Computed values

tetragonal MgLaYO4 (I4mm) by DFT (PBEsol) -> heat of formation -3.2 eV/atom
trigonal ZrMo3Se5Te3 (P3m1) by DFT-LDA (remark: doubtful: it includes the strain energy of another functional's geometry) -> heat of formation -0.5 eV/atom
Ge3SiO8 (C2/m) by MACE-MPA-0+D3(BJ) (machine-learned potential) -> heat of formation -2.1 eV/atom
monoclinic Mg10TlIn (C2) by PBE+D3(BJ) (remark: doubtful: it includes the strain energy of another functional's geometry) -> heat of formation 0.0 eV/atom